First-principles data

With r2SCAN+rVV10, we obtain for Nb₂RbPSe₁₀ in Pc, monoclinic an occupied Se 4p band center relative to the valence band maximum of -3.29 eV.